Formula	Case	Theory	Remark	Result
clean TiN (100) facet	TiCl4 adsorbed on a full inhibitor layer of butanethiol (bound by BuSH → C4H9S* + ½ H2; 5.6 per nm²), 1.78 nm² supercell	transition-state theory on r2SCAN+rVV10	not checked against measurements; the reference layer relaxed to a lower form; with estimated vibrations	common logarithm of k$_{des}$ in s⁻¹ for the molecularly adsorbed species leaving intact at 150 °C 12.9
Si(110):H with one Si–H bond per top-layer atom	AsH3 adsorbed, 1.25 nm² supercell	transition-state theory on ωB97M-V//r2SCAN+rVV10	not checked against measurements	common logarithm of k$_{des}$ in s⁻¹ for the molecularly adsorbed species leaving intact at 150 °C 12.9
amorphous HfO$_2$ surface bearing 6.7 OH groups per nm²	(cyclopentadienyl)tris(dimethylamido)hafnium adsorbed on a full inhibitor layer of acetylacetone (enol) (bound by Hacac + OH* → C5H7O2* + H2O; 3.3 per nm²), less one molecule per cell,, 1.19 nm² supercell	transition-state theory on HSE06-D3(BJ)//r2SCAN+rVV10	not checked against measurements; one patch of a glass that a learned potential made; with estimated vibrations	common logarithm of k$_{des}$ in s⁻¹ for the molecularly adsorbed species leaving intact at 150 °C 10.9; common logarithm of k$_{des}$ in s⁻¹ for the molecularly adsorbed species leaving intact at 250 °C 12.5
bare Ru(0001) surface	dicarbonyl(cyclopentadienyl)cobalt adsorbed on a full inhibitor layer of bis(dimethylamino)dimethylsilane (bound by SiMe2(NMe2)2 → SiC6H17N2* + ½ H2; 1.9 per nm²), 1.57 nm² supercell	transition-state theory on r2SCAN+rVV10	not checked against measurements; it binds more strongly between the inhibitors; with estimated vibrations	common logarithm of k$_{des}$ in s⁻¹ for the molecularly adsorbed species leaving intact at 150 °C 12.1
amorphous SiO2 with 4.1 OH per nm²	(1,3-cyclohexadiene)(p-cymene)ruthenium adsorbed on a full inhibitor layer of (dimethylamino)trimethylsilane (bound by SiMe3(NMe2) + H* → SiC3H9* + C2H7N; 2.8 per nm²), 1.45 nm² cell	transition-state theory on ωB97M-V//r2SCAN+rVV10	not checked against measurements; one patch of a glass that a learned potential made; the slab has a lower form; with estimated vibrations	common logarithm of k$_{des}$ in s⁻¹ for the molecularly adsorbed species leaving intact at 150 °C 9.9; common logarithm of k$_{des}$ in s⁻¹ for the molecularly adsorbed species leaving intact at 250 °C 11.7; common logarithm of k$_{des}$ in s⁻¹ for the molecularly adsorbed species leaving intact at 350 °C 12.8
bare Cu(111)	(cyclopentadienyl)tris(dimethylamido)hafnium adsorbed on a full inhibitor layer of hexafluoroacetylacetone (enol) (bound by Hhfac → C5HO2F6* + ½ H2; 2.7 per nm²), 1.48 nm² cell	transition-state theory on optB88-vdW//r2SCAN+rVV10	not checked against measurements; with estimated vibrations	common logarithm of k$_{des}$ in s⁻¹ for the molecularly adsorbed species leaving intact at 150 °C 10.3; common logarithm of k$_{des}$ in s⁻¹ for the molecularly adsorbed species leaving intact at 250 °C 12.0
bare W(110) surface	tetrakis(dimethylamido)hafnium adsorbed on a full inhibitor layer of butylamine (bound by BuNH2 → C4H10N* + ½ H2; 6.1 per nm²), 1.48 nm² supercell	transition-state theory on optB88-vdW//r2SCAN+rVV10	not checked against measurements; with estimated vibrations	common logarithm of k$_{des}$ in s⁻¹ for the molecularly adsorbed species leaving intact at 150 °C 11.1; common logarithm of k$_{des}$ in s⁻¹ for the molecularly adsorbed species leaving intact at 250 °C 12.7
amorphous Si$_3$N$_4$ with surface densities of 4.3 NH$_2$ and 4.3 NH per nm²	(cyclopentadienyl)tris(dimethylamido)hafnium adsorbed on a full inhibitor layer of acetylacetone (enol) (bound by Hacac + NH2* → C5H7O2* + NH3; 3.4 per nm²), 1.16 nm² supercell	transition-state theory on optB88-vdW//r2SCAN+rVV10	not checked against measurements; one patch of a glass that a learned potential made; the slab has a lower form; with estimated vibrations	common logarithm of k$_{des}$ in s⁻¹ for the molecularly adsorbed species leaving intact at 150 °C 11.1
amorphous Al$_2$O$_3$ surface bearing 7.2 OH groups per nm²	tetrakis(dimethylamido)molybdenum adsorbed on a full inhibitor layer of (dimethylamino)trimethylsilane (bound by SiMe3(NMe2) + H* → SiC3H9* + C2H7N; 2.7 per nm²), 1.11 nm² supercell	transition-state theory on HSE06-D3(BJ)//r2SCAN+rVV10	not checked against measurements; one patch of a glass that a learned potential made; the slab has a lower form; with estimated vibrations	common logarithm of k$_{des}$ in s⁻¹ for the molecularly adsorbed species leaving intact at 150 °C 11.0; common logarithm of k$_{des}$ in s⁻¹ for the molecularly adsorbed species leaving intact at 250 °C 12.5
bare Pt(111) surface	MoCl5 adsorbed on a full inhibitor layer of acetylacetone (enol) (bound by Hacac → C5H7O2* + ½ H2; 2.4 per nm²), 1.67 nm² supercell	transition-state theory on rev-vdW-DF2//r2SCAN+rVV10	not checked against measurements; with estimated vibrations	common logarithm of k$_{des}$ in s⁻¹ for the molecularly adsorbed species leaving intact at 250 °C 12.4
bare C54-TiSi$_2$(001) slab	HfCl4 adsorbed on a full inhibitor layer of butanethiol (bound by BuSH → C4H9S* + H*; 5.1 per nm²), less one molecule per cell,, 1.57 nm² supercell	transition-state theory on rev-vdW-DF2//r2SCAN+rVV10	not checked against measurements; it binds more strongly between the inhibitors; rates may be too high at low temperature; the slab has a lower form; with estimated vibrations	common logarithm of k$_{des}$ in s⁻¹ for the molecularly adsorbed species leaving intact at 150 °C 12.7
bare Mo(110) surface	Mo(CO)6 adsorbed on a full inhibitor layer of isopropanol (bound by iPrOH → C3H7O* + ½ H2; 3.9 per nm²), less one molecule per cell,, 1.54 nm² supercell	transition-state theory on r2SCAN+rVV10	not checked against measurements; with estimated vibrations	common logarithm of k$_{des}$ in s⁻¹ for the molecularly adsorbed species leaving intact at 150 °C 12.9